Simulation summary

## LaAg3Si2 (space group P6/mmm)
PBE results
calculated band gap: 0.0 eV

## SnSTe (space group P3m1), under uniaxial strain of +2% in the [0001] direction
r2SCAN+D3(BJ) results
calculated band gap: 0.0 eV